{"compound": "reactant complex of the gas-phase ligand exchange Ru(CH3)Cp(CO)2 + AlCl3 → RuCpCl(CO)2 + Al(CH3)Cl2", "system": "singlet spin state", "method": "PW6B95-D3(BJ)//ωB97X-D3(BJ)", "remark": "not checked against measurements", "enthalpy minus the summed enthalpies of the isolated reactants, all at 298 K [kJ/mol]": -65.0}
{"compound": "In-Zn-O in the amorphous phase (In:Zn at. ratio 2:1)", "system": "Zn atom (bonded to 4 O; 3.10 Å from the defect) at an O vacancy holding one H (charge -1; as H on metal; the missing O was bonded to 3 In; nearest metals In at 1.9 Å, In at 2.0 Å, In at 2.7 Å, Zn at 3.0 Å and Zn at 3.1 Å)", "method": "DFT-r2SCAN", "remark": "not checked against measurements; a learned potential made the glass; it may ionize in a larger cell; metals trap two of the electrons, and in HSE06 such forms are almost never as stable as charge +1; without the cell's charged background, about 0.2 eV higher per unit of positive charge; with the core hole its sign may differ", "initial-state zinc 1s core-electron binding energy minus its mean value in the film without defects [eV]": 0.20, "initial-state Zn 1s core-level binding energy shift relative to the same atom in the defect-free structure [eV]": 0.09}
{"compound": "one H atom on free-standing graphene with a Stone-Wales defect", "method": "rev-vdW-DF2 on r2SCAN+rVV10 geometries", "remark": "r2SCAN+rVV10 missed the one such barrier measured; bonds of the sheet break open; the atom probably desorbs more easily than it passes; partly strain, at r2SCAN+rVV10's lattice constant", "barrier height for translocation through the sheet starting from where it lands [eV]": 3.08}
{"compound": "4H-SiC", "system": "C(Si)-F(C), Si_h–C_k site pair, total magnetization 1 μ_B (q = +2) and 0 μ_B (q = +1)", "method": "DFT-r2SCAN", "remark": "may be a broken-symmetry spin state; one vibration describes it poorly; such values missed their lab check", "Huang–Rhys factor in charge state +2, starting from the geometry of charge state +1": 13, "effective phonon energy ħΩ in charge state +2, along the +2/+1 configuration coordinate [meV]": 29, "Huang–Rhys factor in charge state +1, starting from the geometry of charge state +2": 8.1, "effective phonon energy ħΩ in charge state +1, along the +2/+1 configuration coordinate [meV]": 38, "emission linewidth at 0 K for hole capture by the +1 charge state [eV]": 0.28}
{"compound": "Si2N2O", "space_group": "Cmc21, #36", "system": "Al(Si)-Al(Si), charge -1, spin 1/2, about C1 symmetry, nucleus: Al with 1 O at 1.70 Å and 3 N at 1.81 to 1.87 Å, part of the defect, 1.87 Å from the atom with the most spin", "method": "DFT-HSE06", "²⁷Al nuclear quadrupole coupling constant (NQCC) [MHz]": 6.66, "η_Q": 0.69, "Voronoi spin population of the atom [electrons]": -0.001, "local s-channel spin population (PAW-sphere projection) [electrons]": -0.003, "p-orbital spin population in the atom's PAW sphere [electrons]": -0.005, "atomic d spin population ρ_d (PAW sphere) [electrons]": 0.001}
{"compound": "the aqueous cleavage of the Ge-O bond of Ge(OH)-OGeOH (a cluster model of GeO) by HCl", "system": "3 further explicit waters, etchant at 1 mol/L, its parts already together, associative path", "method": "ωB97M-V/C-PCM//B3LYP-D4", "remark": "this method missed its lab check", "relative free energy of the product complex (PC) at 25 °C, with the sum of the isolated reactants set to zero [kJ/mol]": -37.1}
{"compound": "single Zr atom on S-deficient freestanding monolayer 1T-ZrS2, with a closest pair of S atoms removed from the top and bottom surfaces", "system": "adsorption geometry, 46-atom sheet under periodic boundary conditions", "method": "r2SCAN+rVV10", "highest occupied eigenvalue aligned to the electrostatic vacuum potential on the atom's side [eV]": -4.53, "energy of the lowest unoccupied state referenced to the atom-side vacuum level [eV]": -4.32}
{"compound": "Al7BN8", "space_group": "Cm", "system": "K on B's site, an ordered alloy", "method": "DFT-r2SCAN", "number of unpaired electrons in the -1 charge state": 1, "number of unpaired electrons in the -2 charge state": 0.0}
{"compound": "Pca2_1 Hf0.5Zr0.5O2(111) ferroelectric capacitor with Rh(111) electrodes under short-circuit boundary conditions", "system": "6 cation planes thick, ordered alloy, fcc Rh strained to fit the film, abrupt single-domain model, polarization counted from cubic fluorite, with 1/2 O added for each outermost cation at its top interface, polarized away from the top interface", "method": "RPBE on r2SCAN+rVV10 geometries", "remark": "not checked against measurements; includes any change in the interface's reconstruction", "energy relative to the stoichiometric interface (O2 reference at 0 K, uncorrected) [eV per O added]": -1.24}
{"compound": "Cs adatom on free-standing monolayer h-BN", "method": "DFT-HSE06", "remark": "lacks dispersion, which matters here; such sites, shapes and spins missed their lab check", "d(Cs–N) to the nearest neighbour at q = 0 [Å]": 4.85, "Bader partial charge on the Cs atom, cell charge 0 [e]": 0.09}
{"compound": "HfO2/SiO2 bilayer on (001) silicon", "system": "O vacancy (charge 0; 0.1 Å into the amorphous SiO2 from the SiO2/HfO2 interface nearest the channel's upper face; nearest its centre are Si at 1.2 Å, Hf at 1.9 Å and O at 2.3 Å) in a stack", "method": "PBEsol on HSE06 geometries", "remark": "atoms' shifts narrowly missed their lab check; one small model of the interface", "defect-induced initial-state ΔE_B(Si 2p) for one atom at a distance of 1.2 Å from the defect center [eV]": -0.33, "defect-induced initial-state ΔE_B(Hf 4f) for one atom at a distance of 1.9 Å from the defect center [eV]": 0.13, "defect-induced initial-state ΔE_B(O 1s) for one atom at a distance of 2.3 Å from the defect center [eV]": 0.00, "initial-state contribution to the defect-induced O 1s binding-energy shift ΔE_B of an individual atom 2.4 Å from the defect center (algebraically lower of 2 distinct shifts at that distance) [eV]": -0.18, "defect-induced initial-state O 1s binding-energy shift for one atom 2.4 Å from the defect center (higher-valued of 2 site types at that distance) [eV]": 0.12, "defect-induced initial-state ΔE_B(O 1s) for one atom at a distance of 2.5 Å from the defect center [eV]": -0.14}
{"compound": "amorphous In-Ga-Zn-O (In:Ga:Zn = 3:1:2)", "system": "O atom (bonded to 1 In, 1 Ga and 1 Zn; to 1 In, 1 Ga and 2 Zn without the defect; 2.85 Å from the defect) at an O vacancy holding one H (charge -1; as H on metal; the missing O was bonded to 1 In and 2 Zn; nearest metals Zn at 1.8 Å, Zn at 2.0 Å, In at 2.1 Å, In at 3.3 Å and Ga at 3.4 Å)", "method": "DFT-r2SCAN", "remark": "not checked against measurements; a learned potential made the glass; it may ionize in a larger cell; metals trap two of the electrons, and in HSE06 such forms are almost never as stable as charge +1; without the cell's charged background, about 0.2 eV higher per unit of positive charge; with the core hole its sign may differ", "initial-state oxygen 1s core-electron binding energy minus its mean value in the film without defects [eV]": 0.32, "initial-state O 1s core-level binding energy shift relative to the same atom in the defect-free structure [eV]": 0.18}
{"compound": "TiB2", "space_group": "P6/mmm, #191", "system": "AlB2-type, uniaxial tension along [0001], other stress components relaxed", "method": "DFT-PBEsol", "remark": "past the first instability in r2SCAN", "σ_true at 27.5% tensile strain [GPa]": 64.1, "σ_true at 30% tensile strain [GPa]": 65.3, "σ_true at 32.5% tensile strain [GPa]": 66.0, "σ_true at 35% tensile strain [GPa]": 66.0, "σ_true at 37.5% tensile strain [GPa]": 65.4, "σ_true at 40% tensile strain [GPa]": 64.4}
{"compound": "Nb_Ru defect 2.1 Å beneath the Al/Ru-terminated (110) surface of RuAl", "method": "r2SCAN+rVV10 on rescaled rev-vdW-DF2 geometries", "remark": "the same calculation in rev-vdW-DF2 missed its lab check on pure metals; the slab may have a lower magnetic state", "substitutional formation energy E_form (Nb supplied by solid niobium, Ru removed to solid ruthenium) [eV]": -0.44, "ΔE_seg (this site minus the equivalent site at 4.2 Å depth) [eV]": -0.93}
{"compound": "the reaction AlH(CH3)2* → AlH(CH3)* + CH3* on Al-terminated Al3Ta(110) precovered with 5.7 I per nm²", "system": "1.4 nm² cell", "method": "r2SCAN+rVV10//rev-vdW-DF2", "remark": "the same calculation in rev-vdW-DF2 missed its lab check on clean surfaces' barriers; the layer rearranges into a higher form than its reference, and a lower one may exist; any barrier to entering the layer is left out; only an estimate, as no saddle converged; further bonds break past the saddle; the top lies below the separated reactants or products", "transition-state energy referenced to the vapour-phase reactant [eV]": -1.35}
{"compound": "the reaction Rh(acac)(cod)* → Rh(CH3C(O)CHC(CH2)O)(cod)* + H* on Rh(211) precovered with 5.6 CH3 per nm²", "system": "1.78 nm² cell, acac: acetylacetonate, cod: 1,5-cyclooctadiene", "method": "RPBE//rev-vdW-DF2", "remark": "the reactant is unbound in this method, so this means little", "activation barrier relative to the adsorbed reactant [eV]": 0.51}
{"compound": "amorphous In-Ga-Zn-O (In:Ga:Zn = 1:4:1)", "system": "Ga atom (neighbours O at 1.86, 1.87, 1.95 and 2.17 Å; H at 1.75 Å; nearest metal Ga at 2.93 Å; 1.75 Å from the defect) at an O vacancy holding one H (charge +1; as H on metal; the missing O was bonded to 1 In, 1 Ga and 1 Zn; nearest metals Ga at 1.9 Å, In at 2.2 Å, Zn at 2.2 Å, Ga at 3.4 Å and Ga at 3.6 Å)", "method": "HSE06 on r2SCAN geometries", "remark": "such values missed their lab check; a learned potential made the glass", "⁷¹Ga quadrupolar coupling constant C_Q [MHz]": 23.4, "asymmetry parameter η of the electric field gradient tensor": 0.78}
{"compound": "pristine Cu(111)", "system": "surface Cu atom (bonded to 9 Cu, and to O of the adsorbate; level with the adsorbate-free surface's top heavy atom; one of 5 alike) beside reacted HNO3 (split into NO2 (on Cu) and OH (on Cu)), adsorption density 1.14 nm⁻²", "method": "RPBE ΔSCF on r2SCAN+rVV10 geometries", "remark": "other products may be lower", "Cu 2p3/2 binding energy (referenced to the Fermi level, calibrated to one measured line) [eV]": 932.39, "Cu 2p3/2 chemical shift referenced to the substrate's own Cu 2p3/2 line [eV]": -0.42}
{"compound": "amorphous In-Ga-Zn-O (In:Ga:Zn = 1:3:2)", "system": "Ga atom (with a share of the trapped electrons; neighbours O at 1.87, 1.90 and 1.94 Å; nearest metal Ga at 2.66 Å; 1.6 Å from the defect) at an O vacancy (charge 0; the missing O was bonded to 2 Ga and 1 Zn; nearest metals Ga at 1.5 Å, Ga at 1.6 Å, Zn at 1.9 Å, Ga at 3.5 Å and Zn at 3.5 Å)", "method": "r2SCAN ΔSCF", "remark": "not checked against measurements; a learned potential made the glass", "XPS chemical shift ΔE_b of the Ga 2p level relative to its mean in the defect-free film [eV]": 0.20}
{"compound": "fluorine-terminated m-ZrO2(-111) with a F surface density of 18.0 nm⁻²", "system": "reaction Zr* + F* + HNMe2(g) → Zr(NMe2)* + HF(g) at a top Zr atom (originally bonded to 6 F; already out on the surface, 6.4 Å from its lattice site), 1.33 nm² supercell with the surface rebuilt", "method": "RPBE//r2SCAN+rVV10", "remark": "not checked against measurements; includes a rearrangement of the surface; the surface has many rebuilt forms, and lower ones may exist; the surface is metastable, as it has a lower form", "reaction energy of the ligand's uptake [eV]": 1.72}
{"compound": "Ge(111) with a full monolayer of H in on-top sites", "system": "band of the antisymmetric C-H stretch of CH3 bonded to N (the lower in wavenumber of 2 such; 9 modes per cell) at the reacting site after the step Ge-H* + Hf(NMe2)4 → Ge-Hf(NMe2)3* + HNMe2, cell covering 1.2 square nanometres", "method": "r2SCAN+rVV10", "remark": "the product may have lower forms", "lower end of the band's harmonic frequency range [cm-1]": 2992, "ν̃_harm of the band's highest-wavenumber component [cm-1]": 3013}
{"compound": "hydroxylated α-cristobalite SiO2(101) (single silanols, 4.9 OH/nm²)", "system": "band of the C-C stretch of CH bonded to two C and Hf (mixed with the bend of CH bonded to two C and Hf; the higher in wavenumber of 2 such; 4 modes per cell) at the reacting site after the step O-Hf(C5H5)2Cl* + H2O → O-Hf(C5H5)2(OH)* + HCl (earlier: HfCp2Cl2 binds at O-H and loses Cl as HCl), cell covering 1.6 square nanometres", "method": "r2SCAN+rVV10", "remark": "such values missed their lab check in r2SCAN+rVV10; the product may have lower forms", "intensity-weighted mean harmonic frequency [cm-1]": 1395, "harmonic vibrational frequency upon H-to-D isotopic substitution [cm-1]": 1368}
{"compound": "orthorhombic (Pca2_1) ZrO2(001) ferroelectric capacitor with N-terminated MoN(0001) electrodes at zero bias", "system": "film: 8 cation layers, single domain, electrodes: NiAs-type MoN strained to film, interfaces: abrupt, polarization reference: cubic fluorite", "method": "r2SCAN+rVV10", "remark": "not checked against measurements; the electrode is strained by up to 7.6%; an electrode reconstructed", "E_⊥ in the film (normal to the film plane, negative if opposing P) [MV/cm]": 10.2}
{"compound": "CuCl(110)", "system": "reaction Cu(DME)* + Cl* → Cu vacancy + CuCl(DME)(g) (DME = 1,2-dimethoxyethane) at a top Cu atom (originally bonded to 3 Cl), simulation cell with a 1.60 nm² cross-section parallel to the surface", "method": "r2SCAN+rVV10", "remark": "not checked against measurements; the whole slab distorted, so it may not be the real surface", "desorption energy (E_des) of the etch product [eV]": 2.26}
{"compound": "wurtzite AlN", "space_group": "P63mc", "system": "Li on Al's site next to Zn on Al's site, charge 0, spin 3/2, about Cs symmetry", "method": "DFT-HSE06", "total net spin on aluminum atoms [electrons]": 0.01, "total net spin on lithium atoms [electrons]": 0.11, "total net spin on nitrogen atoms [electrons]": 2.85, "total net spin on zinc atoms [electrons]": 0.04}
{"compound": "In-Zn-O in the amorphous phase (In:Zn at. ratio 1:3)", "system": "O atom (neighbours Zn at 1.85 Å (which has 4 O), Zn at 1.87 Å (4 O), Zn at 1.89 Å (4 O)), quenched structure 6, no defects, broadening of 1 eV, energy axis shifted so the ZnO peak matches experiment", "method": "r2SCAN with a full core hole", "remark": "such values missed their lab check; a learned potential made the glass", "oxygen K-edge XAS onset (0.25 Mb cross-section threshold) [eV]": 531.69, "O K-edge absorption centroid position in the 528–548 eV window [eV]": 539.02, "energy position of peak 1 of 3 in the O K-edge X-ray absorption near-edge structure [eV]": 534.1, "O K-edge XAS peak position (peak 2 of 3) [eV]": 537.1, "oxygen K-edge NEXAFS peak position (3rd peak out of 3) [eV]": 543.4}
{"compound": "protonolysis reaction SiI2(CH3)2(g) + HI(g) → SiI3CH3(g) + CH4(g)", "method": "ωB97X-D3(BJ)", "entropy of the singlet transition state relative to the separated reactants at 298 K and 1 bar [J/(mol K)]": -146.1, "zero-point energy correction to the activation enthalpy from separated reactants (singlet pathway) [kJ/mol]": 7.0}
{"compound": "ordered PbZr0.5Ti0.5O3", "space_group": "R3m, #160", "system": "Ru(Zr) defect", "method": "DFT-HSE06", "remark": "less sure for a partly filled d or f shell; the host's gap is unsure", "(+1/0) level relative to the valence band maximum [eV]": 1.55, "(+1/0) level's depth below the conduction band minimum [eV]": 2.37, "(0/-1) level relative to the valence band maximum [eV]": 2.05, "(0/-1) level's depth below the conduction band minimum [eV]": 1.86, "(-1/-2) level relative to the valence band maximum [eV]": 2.35, "(-1/-2) level's depth below the conduction band minimum [eV]": 1.57}
{"compound": "pristine Ta(110)", "system": "surface Ta atom (bonded to 10 Ta, and to 3 O of the adsorbate; 0.3 Å above the adsorbate-free surface's top heavy atom) beside reacted RuO4 (split into ORu (on Ta) and 3 × O (on Ta)), adsorption density 0.81 nm⁻²", "method": "r2SCAN on r2SCAN+rVV10 geometries", "remark": "other products may be lower", "net Bader charge of the tantalum atom in the ground state [e]": 1.33, "Bader charge of Ta with the core hole (hole charge included) [e]": 0.69}
{"compound": "rutile GeO2", "space_group": "P42/mnm, #136", "system": "Tc(Ge) defect, charge +1, spin 1, about C2h symmetry, nucleus: Tc with 6 O at 1.91 to 1.94 Å, part of the defect and with the most spin", "method": "PBEsol on HSE06 geometries", "remark": "the ground state is unsure", "Voronoi spin population of the atom [electrons]": 1.426}
{"compound": "Ge-terminated Si(001)-(2×1), clean apart from the reaction site, with Ge as the top atomic layer", "system": "reaction SiH2Cl* → SiH2* + Cl* (decomposition of an adsorbed fragment; the group's Cl moves to a surface Ge atom that is three or more bonds from its site, and its Si atom bonds to a surface Ge atom that is two bonds from its site) at the two atoms of one dimer (Ge-SiH2Cl and Ge-Cl), cell cross-section 2.36 nm² parallel to the surface", "method": "rev-vdW-DF2//r2SCAN+rVV10", "remark": "not checked against measurements; the reference surface relaxed to a lower form", "net energy change on reaction, ΔE [eV]": 0.45, "E_rxn to the product, at the best site located [eV]": 0.11}
{"compound": "gaseous Nb(tBu)Cl4", "system": "name: (tert-butyl)tetrachloroniobium", "method": "G0W0@ωB97X-D3(BJ)//ωB97X-D3(BJ)", "remark": "not checked against measurements", "electron binding energy of occupied level 1, numbered downward from the highest with degenerate levels taken together [eV]": 10.0, "electron binding energy of occupied level 2, numbered downward from the highest with degenerate levels taken together [eV]": 10.7, "electron binding energy of occupied level 3, numbered downward from the highest with degenerate levels taken together [eV]": 11.3, "electron binding energy of occupied level 4, numbered downward from the highest with degenerate levels taken together [eV]": 12.0, "electron binding energy of occupied level 5, numbered downward from the highest with degenerate levels taken together [eV]": 12.5, "electron binding energy of occupied level 6, numbered downward from the highest with degenerate levels taken together [eV]": 12.8}